- C₁₄H₁₄N₁₂O₆Zn (P-1, triclinic): r²SCAN+rVV10 E(VB) − E(VB−1) 0.13 eV
- CuPtSbSe₃ (P2₁2₁2₁, orthorhombic): DFT (r2SCAN) atomic volume 22.4 Å³ per atom
- Hf4Sb2AsP (P-3m1): DFT (r2SCAN) formation energy per atom -1.01 eV atom⁻¹
- Rb₄Np₃SbTe₈ (R-3m, rhombohedral), 121Sb Mössbauer effect: r²SCAN+rVV10 isomer shift at Sb nuclei (InSb standard) -7.09 mm/s, Sb quadrupole coupling constant 2.20 mm/s, EFG Vzz (Sb) -5.02 ×10²¹ V/m², EFG asymmetry parameter η at the Sb site 0.03
- LaPdCd₂ (Cmcm, orthorhombic): DFT (r2SCAN) real part of the dielectric function at 633 nm 3.5, imaginary part of the dielectric constant at a wavelength of 633 nm 24
- Ba₂P (Pnnm, orthorhombic): r²SCAN+rVV10 average QTAIM charge of Ba 1.00 e, average QTAIM charge of P -2.00 e
- Nb₅Au₄Si₄ (I4/m, tetragonal): DFT (r2SCAN) plasma energy 2.68 eV, Fermi-surface rms average of vF 3.32 ×10⁵ m/s, figure of merit ρ0λ 24.9 ×10⁻¹⁶ Ω m², smallest principal plasma frequency 2.44 eV, ωp,max 3.10 eV, figure of merit ρλ along the optimal transport axis 19.1 ×10⁻¹⁶ Ω m²
- AuGe₁₂Si₁₆P₃ (P1, triclinic): DFT (r2SCAN) band gap pressure coefficient 6.6 meV/GPa, calculated volumetric deformation potential of the energy gap -0.56 eV, calculated hydrostatic deformation potential of the lowest direct gap (dE/d ln V) -2.40 eV, bulk modulus (K) 85.3 GPa